SCAN predicts that LuOs<sub>2</sub>Si<sub>2</sub> [I4/mmm] (+3% biaxial strain parallel to (100)) has a density of states N(E) averaged over approximately E<sub>F</sub> ± 0.2 eV of 0.616 states/eV per atom.